DFT results

Calculations on triclinic FeSnF6 in P-1, #2 with r2SCAN+U yield a calculated bandgap of 1.9 eV.
Calculations on KClO4 in Pnma with HSE06 yield a calculated bandgap of 8.0 eV. In experiments on it, the band gap is 6.0 eV (approximate value).